At the DFT-r2SCAN level, Rb2YOs3O12 (rubidium yttrium osmium oxide) in No. 166 shows a μ_0M of 0.075 T and a degree of spin polarisation at the Fermi energy of 76 %.
At the DFT-r2SCAN level, the La-Co compound La3Co in No. 63 shows a μ_0M of 0.041 T and a degree of spin polarisation at the Fermi energy of 2 %.